## monoclinic RhPt (space group P2/m)
GGA-PBEsol results
magnetic moment per atom: 0.00 μB per atom

## orthorhombic CeSn7O16 (space group Fmmm)
HSE results
magnetic moment per atom: 0.00 μB per atom

## rhombohedral CsTi2V3O12 (space group R-3c)
r²SCAN+U results
magnetic moment per atom: 0.00 μB per atom

## Mg2GeO4 (space group Imma)
r²SCAN results
magnetic moment per atom: 0.00 μB per atom

## orthorhombic CaO2 (space group Immm)
r²SCAN results
magnetic moment per atom: 0.00 μB per atom

## orthorhombic CrVO4 (space group Cmmm)
r²SCAN results
magnetic moment per atom: 0.50 μB per atom

## zinc-blende GeC (space group F-43m)
r²SCAN+rVV10 results
magnetic moment per atom: 0.00 μB per atom

## Ca2Hf2ON3 (space group R-3m)
r²SCAN results
magnetic moment per atom: 0.00 μB per atom

## triclinic Li2Mn5O10 (space group P-1)
r²SCAN+U results
magnetic moment per atom: 0.00 μB per atom

## trigonal Li5Ag4Sb3 (space group P3m1)
r²SCAN results
magnetic moment per atom: 0.00 μB per atom

## rhombohedral Ba4SrFeSb2O12 (space group R-3m)
r²SCAN+U results
magnetic moment per atom: 0.30 μB per atom

## cubic PdGeS (space group P2_13)
r²SCAN+rVV10 results
magnetic moment per atom: 0.00 μB per atom